Computed values

formula  symmetry  case  functional  remark  result  expt.
inverse perovskite Ca3SnO  -  -  HSE06  -  theoretical lowest direct band-gap energy E_dir 0.451 eV  -
triclinic C10H14O4Pt  #2  -  HSE06+D3  doubtful  effective mass of electrons 2.55 m_e  -
rhombohedral La3Ir7Pd2  #166  -  PET-OMat-S (machine-learned potential)  -  GH 62.43 GPa; polycrystalline Young's modulus (Hill) 167.2 GPa; C11 267.4 GPa; C12 145.2 GPa; C13 109.1 GPa; C33 293.2 GPa  -
monoclinic C2N2O6Se2  #15  -  rVV10  -  direction-averaged hole mass mh (harmonic mean) 3.762 m_e; GH 7.43 GPa; polycrystalline Young's modulus (Hill) 19.24 GPa; Poisson's ratio (Voigt–Reuss–Hill average) 0.294  -
rhombohedral LiCa2AgCl6  #146  +1% biaxial strain in the (0001) plane  AM05  -  direction-averaged hole mass mh (harmonic mean) 3.383 m_e; E_strained − E_unstrained 0.615 meV per atom; mean in-plane stress σ∥ (positive = tensile) 0.403 GPa  -
triclinic BaGe  #2  -  r²SCAN  -  Debye characteristic temperature from elastic data 159.4 K  -
rhombohedral BaNiCl6  #166  at 4 GPa  PBEsol  -  cell volume per atom 21 Å³/atom  -
orthorhombic MoCo5Pt6  #71  at 6 GPa  PBEsol  -  lattice parameter along the a axis 3.740 angstrom; unit-cell parameter b 7.374 angstrom; unit-cell parameter c 11.24 angstrom; density 16.72 g/cm^3; average distance from each atom to its closest neighbor 2.607 angstrom; shortest center-to-vertex distance in the Mo coordination polyhedron 2.614 angstrom  -
tetragonal GeBi2Te4  #119  -  optB88-vdW  -  ΔEf -0.1 eV atom⁻¹  GeBi2Te4 (R-3m): formation enthalpy = -149.8 kJ/mol, or -0.2218 eV/atom (298 K, EMF)
SrNi3O4  Cmmm  on the lattice of SrCu3O4  PBEsol  -  density of states within about 0.2 eV of the Fermi energy 0.623 states/eV per atom; near-EF spin polarization -70.21 %; largest single-site spin moment (m_max) 0.980 μB  -
orthorhombic OsIn2  #70  -  PET-OMAD-S (machine-learned potential)  -  softest optical mode frequency at q = 0 (negative if unstable) 44.62 cm^-1  -
YTiTa2O8  I-4  -  HSE06  -  ΔEf -3.2 eV atom⁻¹  -
Li6UO6  R-3m  +3% biaxial strain in the (0001) plane  PBEsol  doubtful: two programs disagree under PBEsol  direction-averaged hole mass mh (harmonic mean) 2.426 m_e  -
Sc3FeSn  Pm-3m  -  PBEsol  -  cell volume per atom 21 Å³/atom  -
Pb5GeSe3S3  P4/mmm  -  PBEsol  -  cell volume per atom 26 Å³/atom  -
tetragonal Sr2FeTaO6  #123  -  vdW-DF-cx  -  ΔEf -3.0 eV atom⁻¹  -
orthorhombic TaW5Ti  #42  -  GAM  -  cell volume per atom 16 Å³/atom  -
tetragonal La2Pd4GaAl3  #115  -  mBEEF  -  theoretical energy band gap 0.0 eV  -
trigonal MgCdZn4Te6  #156  -  HSE06  -  theoretical lowest direct band-gap energy E_dir 1.859 eV  -
ZnPb4SeTe4  Imm2  -  PBEsol  -  ΔEf -0.2 eV atom⁻¹  -
monoclinic ZrIr3Ge4  #6  -  MACE-MPA-0 (machine-learned potential)  -  cell volume per atom 17 Å³/atom  -
monoclinic Mg3CdHf4Pd6  #6  -  PET-OMat-S (machine-learned potential)  -  cell volume per atom 19 Å³/atom  -
alpha-N  #205  started as Pa-3  HSE06+D3  doubtful: two programs disagree under rev-vdW-DF2  cell volume per atom 21 Å³/atom  -
C24H16S2  P21/c  at 1.5 GPa  r²SCAN+D3(BJ)-ATM  -  effective mass of electrons 1.98 m_e  -
orthorhombic Mg2In4AlZnSn4  #23  -1.5% biaxial strain in the (010) plane  r²SCAN  -  density of states within about 0.4 eV of the Fermi energy 0.340 states/eV per atom; mean in-plane stress σ∥ (positive = tensile) -1.579 GPa  -
MgHgTe2  Amm2  -  HSE06  -  ΔEf -0.6 eV atom⁻¹  -
MgPb3S3Se  Pmmm  -  r²SCAN  -  cell volume per atom 25 Å³/atom  -
tetragonal CdIn8  #139  -  r²SCAN  -  cell volume per atom 26 Å³/atom  -
cubic LaNi4Ag  #216  -  HSE06  -  Poisson's ratio (Voigt–Reuss–Hill average) 0.324; aggregate compressional wave velocity VP 4.633 km s⁻¹; speed of sound (shear waves, polycrystal) 2.364 km s⁻¹; Debye characteristic temperature from elastic data 320.9 K  -
tetragonal Cs3TaSe4  #121  -  MS-PBEl  -  direction-averaged hole mass mh (harmonic mean) 2.917 m_e  -
alpha-AgGaO2  R-3m  -  MS2  doubtful  direction-averaged hole mass mh (harmonic mean) 0.633 m_e  -
tetragonal MgCd4STe4  #119  -  vdW-DF-C09  -  ΔEf -0.5 eV atom⁻¹  -